Relaxed structures from a DFT study of the reaction AlH3(N(CH3)3)* → AlH3* + N(CH3)3* on Al-terminated θ-CuAl2(001) precovered with 3.3 (Cp) per nm²

They can include metastable forms and reference structures, such as a clean host or a free molecule. Learned potentials proposed many of the starting structures, and made any amorphous part.

A slab (Al80C30Cu30H30), relaxed in rev-vdW-DF2 with the first 60 atoms held:
170
Lattice="13.5152 0 0 0 13.5152 0 0 0 27.5" pbc="T T F"
Al 2.275 0.068 6
Al 5.474 0.428 6
Al 13.447 2.275 6
Al 3.131 2.635 6
Al 7.681 2.771 6
Al 10.88 3.131 6
Al 5.338 4.978 6
Al 8.537 5.338 6
Al 13.087 5.474 6
Al 2.771 5.834 6
Al 10.744 7.681 6
Al 0.428 8.041 6
Al 4.978 8.177 6
Al 8.177 8.537 6
Al 2.635 10.384 6
Al 5.834 10.744 6
Al 10.384 10.88 6
Al 0.068 11.24 6
Al 8.041 13.087 6
Al 11.24 13.447 6
Cu 0 0 7.218
Cu 9.461 1.352 7.218
Cu 5.406 2.703 7.218
Cu 1.352 4.055 7.218
Cu 10.812 5.406 7.218
Cu 6.758 6.758 7.218
Cu 2.703 8.109 7.218
Cu 12.164 9.461 7.218
Cu 8.109 10.812 7.218
Cu 4.055 12.164 7.218
Al 3.987 0.924 8.435
Al 7.186 1.284 8.435
Al 11.736 1.419 8.435
Al 1.419 1.779 8.435
Al 9.393 3.627 8.435
Al 12.591 3.987 8.435
Al 3.627 4.122 8.435
Al 6.826 4.482 8.435
Al 1.284 6.33 8.435
Al 4.482 6.69 8.435
Al 9.033 6.826 8.435
Al 12.232 7.186 8.435
Al 6.69 9.033 8.435
Al 9.889 9.393 8.435
Al 0.924 9.529 8.435
Al 4.122 9.889 8.435
Al 12.096 11.736 8.435
Al 1.779 12.096 8.435
Al 6.33 12.232 8.435
Al 9.529 12.591 8.435
Cu 0 0 9.653
Cu 9.461 1.352 9.653
Cu 5.406 2.703 9.653
Cu 1.352 4.055 9.653
Cu 10.812 5.406 9.653
Cu 6.758 6.758 9.653
Cu 2.703 8.109 9.653
Cu 12.164 9.461 9.653
Cu 8.109 10.812 9.653
Cu 4.055 12.164 9.653
Al 2.289 0.074 10.819
Al 13.466 2.252 10.81
Al 3.134 2.585 10.764
Al 7.716 2.811 10.824
Al 10.936 3.099 10.751
Al 13.099 5.494 10.819
Al 10.683 7.682 10.769
Al 0.437 8.043 10.811
Al 4.988 8.216 10.757
Al 5.819 10.734 10.812
Al 0.131 11.205 10.822
Al 5.459 0.411 10.936
Al 5.33 4.991 10.887
Al 8.552 5.366 10.915
Al 2.819 5.831 10.883
Al 8.113 8.541 10.917
Al 2.673 10.345 10.926
Al 10.386 10.878 10.908
Al 7.982 13.084 10.86
Al 11.254 13.429 10.913
Cu 9.477 1.333 12.051
Cu 5.436 2.673 12.126
Cu 1.381 4.058 12.099
Cu 10.836 5.345 12.099
Cu 12.18 9.441 12.096
Cu 4.034 12.127 12.071
Cu 0.001 13.507 12.129
Cu 6.77 6.793 12.158
Cu 2.692 8.11 12.158
Cu 8.066 10.769 12.173
Al 12.643 3.788 13.034
Al 6.968 4.423 13.042
Al 1.521 1.739 13.065
Al 3.598 3.901 13.131
Al 1.21 6.27 13.13
Al 12.13 7.148 13.12
Al 9.857 9.176 13.052
Al 1.797 12.104 13.092
Al 9.474 12.577 13.081
Al 7.274 1.356 13.16
Al 4.597 7.015 13.206
Al 12.315 11.629 13.196
Al 4.04 0.863 13.349
Al 9.949 3.385 13.279
Al 6.154 11.865 13.301
Al 11.741 1.252 13.391
Al 9.089 6.665 13.353
Al 0.714 8.944 13.439
Al 4.043 9.881 13.462
Al 6.788 9.024 13.584
C 7.92 4.455 14.875
C 1.806 11.155 14.878
C 10.398 12.655 14.89
C 6.053 13.046 14.951
C 7.096 0.661 15.096
C 9.117 3.518 15.115
C 11.586 11.706 15.124
C 4.73 0.283 15.204
C 11.027 0.511 15.2
C 3.904 4.425 15.209
C 8.529 5.835 15.171
C 0.89 9.947 15.206
C 4.656 5.67 15.265
H 5.74 5.738 15.329
C 3.198 10.592 15.252
H 8.096 0.308 15.39
H 8.855 2.496 15.412
H 4.374 3.467 15.446
H 13.363 10.201 15.425
H 11.306 10.665 15.35
H 10.319 1.283 15.524
C 2.548 4.763 15.544
C 3.753 6.709 15.549
H 3.934 11.364 15.509
H 1.731 4.048 15.632
H 7.125 4.216 15.617
H 7.813 6.561 15.566
H 1.559 11.971 15.602
H 9.604 12.414 15.635
H 3.897 13.18 15.57
C 2.443 6.148 15.68
C 7.221 8.909 15.684
H 4.011 7.745 15.752
H 6.708 7.947 15.839
H 9.401 8.249 15.766
H 6.218 12.337 15.784
C 10.025 4.255 16.009
C 9.693 5.572 16.039
H 1.549 6.702 15.953
C 8.651 8.992 16.017
C 12.115 0.214 16.143
C 5.128 1.359 16.131
C 6.463 1.589 16.065
C 12.431 12.408 16.11
C 1.588 9.291 16.332
C 2.889 9.669 16.366
C 6.622 10.046 16.388
H 5.557 10.258 16.422
H 10.888 3.805 16.506
H 6.999 2.353 16.629
H 10.238 6.346 16.583
H 12.628 0.97 16.742
H 13.234 11.943 16.681
H 4.427 1.889 16.78
C 8.872 10.125 16.768
H 1.109 8.593 17.02
C 7.614 10.775 17.003
H 3.619 9.333 17.106
H 9.835 10.467 17.145
H 7.476 11.689 17.58
